Simulation summary

r²SCAN run on (010)-oriented TiMoP2 surface in #44, t_film = 8.2 Å finished: mean distance to the nearest neighbour = 2.411 Å, distance between the film's outermost nuclei = 6.712 Å, shortest distance between two atoms = 2.341 Å
MACE-MPA-0 (machine-learned potential) run on In3AlN4 in #8, Si_{N} (site 3 of 4), 1 in every 16 substituted finished: substitution energy = 2.83 eV
MACE-MPA-0 (machine-learned potential) run on YSc3AlN5 in #8, Mg_{Sc} (site 3 of 3), 1 in every 9 substituted finished: substitution energy = 2.45 eV
optB88-vdW run on PdIn2 in I4/mmm, (010) surface, 7.3 Å film finished: work function = 4.30 eV
r2SCAN+D4 run on CsNC in #38 finished: formation energy = -0.42 eV per atom [observed: CsNC (Pm-3m): formation enthalpy -27 kcal/mol (298 K)]
LDA run on YAl3N4 in Cm, C substituting for N (site 3 of 8), 6.25% C finished: net spin moment of the cell = 1 μB, largest spin moment on one atom = 0.625 μB
PET-MAD-S 1.6 (machine-learned potential) run on α-alane (AlH3), (11-20) slab, t_film = 4.5 Å finished: surface energy = 0.65 J/m²
PBEsol run on BaCaTi2O6 in #38, Pb_{Ba}, 1 in every 4 substituted finished: theoretical widest gap near the Fermi level = 2.216 eV, theoretical gap between filled and empty levels = 2.216 eV
PBE run on (100)-oriented Sr2PdO3 surface in #71, t_film = 5.4 Å finished: surface energy = 1.37 J/m²
PBEsol run on CoNiGe2 in #31 finished: density of states within about 0.4 eV of the Fermi level = 0.458 states/eV per atom
r²SCAN run on ZrSiS (zirconium silicon sulfide) in #129, (100) slab, t_film = 12.4 Å finished: surface energy = 1.71 J/m²
PBE run on (101)-oriented BaMn2P2 surface in #139, t_film = 3.6 Å finished: density of states within about 0.2 eV of the Fermi level = 0.897 states/eV per atom, spin polarisation near the Fermi level = -55.99 %, largest spin moment on one atom = 2.888 μB
PBEsol run on HfTa3WC5 in #44 finished: volume = 11.0 Å³ per atom
r²SCAN run on Ga2S2Te in #109, Pb_{Ga}, 1 in every 12 substituted finished: lattice constant a = 7.197 Å, lattice constant c = 10.38 Å, mean distance from the doped site to its 4 nearest neighbours = 2.798 Å, change in volume per atom = 3.297 %
HSE06 run on CdI2-type hafnium diselenide finished: theoretical band gap = 0.89 eV [observed: band gap 1.13 eV (n-type)]
r²SCAN run on YMnSi in P4/nmm, (100) surface, 9.7 Å film finished: net magnetic moment = 0.90 μB per atom
SCAN run on Ta4CN in P-3m1 finished: density of states within about 0.4 eV of the Fermi level = 0.346 states/eV per atom
PET-MAD-S 1.6 (machine-learned potential) run on K2WCl6 in Fm-3m finished: volume = 25.6 Å³ per atom
BLYP run on TiSn3S8 in #166, Sn_{i}^0, 24-atom cell, chemical potentials of the pure elements (remark: doubtful: it includes the strain energy of another functional's geometry) finished: formation energy = 0.56 eV
r²SCAN run on Li (lithium metal), (110)-cut slab, ≈7 Å thick, Li → Ca substitution at the outermost Li sites finished: work function = 3.70 eV
PBE run on (010)-oriented M'-yttrium tantalate surface, t_film = 16.6 Å finished: electron affinity = 3.46 eV
PBE+D3(BJ) run on InGaSe2 in #160, nanosheet, 2 layers thick finished: mean distance to the nearest neighbour = 2.571 Å, height between the outermost atoms = 13.27 Å, mean spacing of the layers = 8.147 Å
PBE run on TiGeSi in Imm2 finished: volume = 15.3 Å³ per atom
PBEsol run on (0001)-oriented alpha-quartz beryllium fluoride surface, t_film = 12.2 Å finished: electron affinity = 2.70 eV
rev-vdW-DF2 run on (11-20)-oriented rhombohedral aluminium carbide surface in #166, t_film = 8.3 Å finished: ionization potential = 4.96 eV
HSE06 run on Janus SnSSe in #156, nanosheet, 4 layers thick (remark: doubtful) finished: ionization potential = 5.98 eV
r²SCAN run on CdPb2Br6, nanosheet finished: mean in-plane Young's modulus of the sheet = 17.91 N/m
PBEsol run on AlInAsSb in Pmm2 finished: volume = 28.4 Å³ per atom
PET-OMAD-S (machine-learned potential) run on Hf2TaC3 in #12 finished: lowest optical phonon at the zone centre (negative if imaginary) = 117.6 cm⁻¹
r²SCAN run on Pt2GeSi in #31 finished: density of states within about 0.4 eV of the Fermi level = 0.231 states/eV per atom
r²SCAN run on (010)-oriented HfTiSi2 surface in #26, t_film = 10.2 Å (remark: doubtful: it includes the strain energy of another functional's geometry) finished: surface energy = 2.48 J/m²
PBEsol run on (001)-oriented Li2AgSn2 surface in #141, t_film = 14.9 Å finished: mean distance to the nearest neighbour = 2.720 Å, distance between the film's outermost nuclei = 13.05 Å, shortest distance between two atoms = 2.670 Å